Computed values

crystal  case  method  remark  result
amorphous Al2O3 on amorphous InGaZnO4  O vacancy with added NH (charge +2; 1.4 Å into the amorphous InGaZnO4 from the interface; nearest its centre are N at 1.4 Å, H at 1.4 Å and O at 1.8 Å) in a stack  PBEsol on HSE06 geometries  atoms' shifts narrowly missed their lab check; one small model of the interface; includes a wider rearrangement of the stack; the passivant doesn't stay bonded at the defect  initial-state O 1s binding energy shift due to the defect, for a single atom 2.9 Å from the defect centre 3.63 eV; initial-state Zn 2p binding energy shift due to the defect, for a single atom 3.4 Å from the defect centre -0.13 eV; initial-state O 1s binding energy shift due to the defect, for a single atom 3.5 Å from the defect centre 0.14 eV; initial-state Zn 2p binding energy shift due to the defect, for a single atom 3.6 Å from the defect centre 0.22 eV; initial-state In 3d binding energy shift due to the defect, for a single atom 3.6 Å from the defect centre 0.20 eV; initial-state ΔBE(O 1s) due to the defect (single atom, lower ΔBE of 2 site types 3.7 Å from defect center) 0.20 eV
SiO$_2$ on (001)-oriented Si with 1.5% compressive biaxial strain applied  Si dangling bond (backed by three Si, a centre of the Pb family) (charge -1; 0.7 Å into the Si from the interface; nearest its centre are Si at 0.0 Å, Si at 2.3 Å and Si at 2.3 Å) in a stack  PBEsol on HSE06 geometries  atoms' shifts narrowly missed their lab check; one small model of the interface  initial-state O 1s binding energy shift due to the defect, for a single atom 3.5 Å from the defect centre -0.54 eV; initial-state Si 2p binding energy shift due to the defect, for a single atom 3.6 Å from the defect centre -0.36 eV; mean initial-state Si 2p core-electron binding energy shift (ΔCEBE) induced by the defect on 2 atoms lying 3.7 Å from its centre -0.36 eV; mean initial-state O 1s core-electron binding energy shift (ΔCEBE) induced by the defect on 2 atoms lying 3.8 Å from its centre -0.35 eV; initial-state Si 2p binding energy shift due to the defect, for a single atom 4.0 Å from the defect centre -0.35 eV; defect-induced initial-state Si 2p binding-energy shift averaged over 2 atoms 4.1 Å from the defect center (lower-valued of 2 site types at that distance) -0.39 eV
orthorhombic Hf0.5Zr0.5O2 between TiN(111) electrodes with 5.6 more O per nm²  interstitial H (2.5 Å into the orthorhombic Hf0.5Zr0.5O2 from the electrode's outer plane that the polarization points towards; nearest its centre are H at 0.0 Å, Hf at 2.0 Å and Hf at 2.0 Å) in a stack  PBEsol on r2SCAN geometries  atoms' shifts narrowly missed their lab check; one small model of the interface; the oxide has a head-to-head domain wall  initial-state O 1s binding energy shift due to the defect, for a single atom 2.6 Å from the defect centre -0.03 eV; initial-state Ti 2p binding energy shift due to the defect, for a single atom 2.7 Å from the defect centre -0.07 eV; initial-state O 1s binding energy shift due to the defect, for a single atom 2.7 Å from the defect centre 0.03 eV; initial-state Hf 4f binding energy shift due to the defect, for a single atom 2.8 Å from the defect centre 0.01 eV; initial-state Zr 3d binding energy shift due to the defect, for a single atom 3.0 Å from the defect centre 0.01 eV; initial-state O 1s binding energy shift due to the defect, for a single atom 3.2 Å from the defect centre -0.04 eV
a-Al$_2$O$_3$-coated a-InGaZn$_4$O$_7$  Si on Zn's site with added H (charge +3; 2.3 Å into the amorphous InGaZn4O7 from the interface; nearest its centre are O at 1.6 Å, Zn at 1.9 Å and Zn at 2.1 Å) in a stack  PBEsol on HSE06 geometries  atoms' shifts narrowly missed their lab check; one small model of the interface; includes a wider rearrangement of the stack  initial-state O 1s binding energy shift due to the defect, for a single atom 1.6 Å from the defect centre 1.16 eV; initial-state Zn 2p binding energy shift due to the defect, for a single atom 1.9 Å from the defect centre 1.22 eV; initial-state Zn 2p binding energy shift due to the defect, for a single atom 2.1 Å from the defect centre 1.19 eV; initial-state O 1s binding energy shift due to the defect, for a single atom 2.3 Å from the defect centre 0.91 eV; initial-state O 1s binding energy shift due to the defect, for a single atom 2.4 Å from the defect centre 1.31 eV; initial-state O 1s binding energy shift due to the defect, for a single atom 2.5 Å from the defect centre 1.64 eV